compound	symmetry	system	theory	remark	result
4H-silicon carbide	-	complex of a vanadium substitutional on Si and a Cl substitutional on C, on the quasi-cubic site of C and the quasi-cubic site of Si, net spin 2 μB at charge +2 and 3 μB at charge +1	r²SCAN	the spin is unsure	mass-weighted atomic displacement between the relaxed +2 and +1 charge states 1.46 amu^½ Å; max. atomic displacement, +2/+1 0.25 Å
diamond cubic silicon	Fd-3m	complex of a Cl interstitial and a substitutional As atom, spin-polarized, total moment 1 μB at charge state +1 and 0 μB at charge state 0, not the lowest-energy structure but a metastable one at charge state +1	HSE	it has rearranged away from the named sites; one charge is never the lowest (negative U)	mass-weighted atomic displacement between the relaxed +1 and 0 charge states 3.01 amu^½ Å; max. atomic displacement, +1/0 0.30 Å
monoclinic hafnium oxide	-	complex of a F interstitial and a Ca substitutional on Hf, spin-polarized, total moment 1 μB at charge state -2 and 0 μB at charge state -3, not the lowest-energy structure but a metastable one at charge state -2	DD-r²SCAN	one charge is never the lowest (negative U)	mass-weighted atomic displacement between the relaxed -2 and -3 charge states 3.52 amu^½ Å; max. atomic displacement, -2/-3 0.24 Å
α-gallium nitride	-	complex of a P substitutional on N and a Ca substitutional on Ga, net spin moment: 1 μB for charge 0, 0 μB for charge -1	DD-r²SCAN	the pair isn't bound at some charges	mass-weighted atomic displacement between the relaxed 0 and -1 charge states 2.20 amu^½ Å; max. atomic displacement, 0/-1 0.18 Å